Calculated properties

When InGeSbTe4 in R3m, rhombohedral is calculated with rev-vdW-DF2, the volume is 30.0 Å³ per atom.
We ran MS2 on KNbS3 in R3m, rhombohedral and found that its volume is 23.9 Å³ per atom.